HSE06 ΔSCF on r²SCAN+rVV10 geometries gives a surface Ga atom (bonded to 3 O, and to O of the adsorbate; 1.3 Å below the adsorbate-free surface's top heavy atom) beside reacted hexafluoroacetylacetone (enol) (split into C5HF6O2 (on Ga) and H (on O)) on amorphous InGaZnO4 with a surface OH density of 6.9 nm⁻² (coverage 0.86 per nm²) (remark: its lab check passed, but had no case like this; one small patch, and a learned potential made the glass; the surface is metastable, as it has a lower form; other products may be lower) a Ga 2p3/2 CLS relative to the substrate component of 0.95 eV.